Calculated properties

As-doped Si₃Ge (P-4m2, 1.04% of Si sites substituted, 3.8×10²⁰ cm⁻³), ordered alloy, neutral dopants (periodic supercell), site neighbored by 2 Si and 2 Ge, pristine r2SCAN lattice, site symmetry mm2, spin-orbit coupling excluded by DFT (r2SCAN) (remark: not checked against measurements; another form is close in energy, and other methods may prefer it; the sampled k-points may miss some valleys) => height of the Fermi level above the conduction band bottom 0.287 eV
AlAs (space group F-43m) doped with 6.8×10²⁰ cm⁻³ S occupying 3.12% of the As sublattice, periodic neutral impurities, r2SCAN lattice of the undoped host, spin-orbit coupling neglected by DFT (r2SCAN) (remark: not checked against measurements) => ε_F − ε_c for rigid undoped-host bands at matched electron concentration 0.328 eV, density of states at E_F with the host bands unperturbed and E_F shifted to give the same electron concentration 3.6e+21 per eV per cm³
α-Ga₂O₃:H (R-3c) with H_O on 2.08% of O sites, 1.3×10²¹ cm⁻³, periodic neutral impurities, r2SCAN lattice of the undoped host, spin-orbit coupling neglected by DFT (r2SCAN) (remark: not checked against measurements; the Fermi level is uncertain) => height of the Fermi level above the conduction band bottom 0.913 eV
Zn₂SnO₄ (P₄₁₂₂):Ga_Zn 6.25%, 1.5×10²¹ cm⁻³, periodic neutral impurity centers of point group 2, first coordination shell of 6 O, pristine r2SCAN lattice vectors, non-SOC calculation by HSE06 on r2SCAN geometries (remark: not checked against measurements; another form is close in energy, and other methods may prefer it) => height of the Fermi level above the conduction band bottom 1.436 eV